Computed values

[HSE06@PBE] alpha-TeO2: calculated widest gap near the Fermi level = 4.114 eV, calculated gap between filled and empty levels = 4.114 eV [measured: optical gap = 3.75 eV (α)]